Simulation summary

At the PBEsol ΔSCF on r2SCAN geometries level, the Va_Te–Ag_Cd complex in zinc-blende cadmium telluride (charge +1, atom: Te with 1 Ag at 2.71 Å and 3 Cd at 2.80 to 2.82 Å, 2.7 Å from the defect) (remark: such values missed their lab check, which had only other elements) shows an EB(Te 3d) − EB(Te 3d, perfect crystal) of 0.05 eV.